Q: What does r²SCAN give for the (111) surface plane of CsCl-type CaPd (a half layer of Ca termination above Pd)?
A: The direction-averaged surface stress (tensile positive) is 0.8 N/m.

Q: What does r2SCAN+rVV10 give for the (010) facet of monoclinic AgBa8N2 (C2/m, no. 12) (terminated by 2 Ba, with Ba4AgN2 beneath)?
A: The direction-averaged surface stress (tensile positive) is 0.3 N/m.

Task: estimate the r2SCAN+rVV10 result for the (10-1) surface plane of monoclinic CeGeKSe$_4$ (P2$_1$, monoclinic) (Ce termination above Se).
Answer: direction-averaged surface stress (tensile positive) -0.1 N/m

Task: estimate the r²SCAN result for the (010) surface plane of orthorhombic O$_3$PbZr (2 O termination above O).
Answer: direction-averaged surface stress (tensile positive) 1.5 N/m

Q: What does r2SCAN+U+rVV10 give for the (110) triclinic C20H28CoNa2O26 surface (P-1) (top layer HO3, then CH5O)?
A: The direction-averaged surface stress (tensile positive) is 0.0 N/m.

Task: estimate the r2SCAN+rVV10 result for the (10-1) surface plane of monoclinic BBiS$_4$Sn (P2$_1$, monoclinic) (SnS termination above 2 S).
Answer: direction-averaged surface stress (tensile positive) -0.1 N/m

Task: estimate the r²SCAN result for the (110) surface plane of cubic SnV$_3$ (Pm-3n, cubic) (a half layer of Sn termination above 2 V).
Answer: direction-averaged surface stress (tensile positive) 2.6 N/m

Task: estimate the r2SCAN+rVV10 result for the (001) surface plane of orthorhombic Cs$_2$Mn$_3$Te$_4$ (Ibam, orthorhombic) (a half layer of Cs termination above 2 Te).
Answer: direction-averaged surface stress (tensile positive) -0.2 N/m

Q: What does r²SCAN give for the (101) surface plane of tetragonal SiTiY (P4/nmm, tetragonal) (Si termination above Ti)?
A: The direction-averaged surface stress (tensile positive) is 0.5 N/m.

Task: estimate the r²SCAN result for the (001) surface plane of monoclinic C$_3$Cr$_2$Sm$_2$ (C2/m, monoclinic) (Sm termination above C).
Answer: direction-averaged surface stress (tensile positive) 1.3 N/m

Q: What does r2SCAN+U give for the (001) surface plane of monoclinic CuF$_4$Ni (P2$_1$/c, monoclinic) (F termination above F and CuNi)?
A: The direction-averaged surface stress (tensile positive) is 1.0 N/m.

Q: What does r²SCAN give for the (10-12) surface plane of hexagonal CaGa$_2$ (P6$_3$/mmc, hexagonal) (Ga termination above Ga and 2 Ca)?
A: The direction-averaged surface stress (tensile positive) is 0.6 N/m.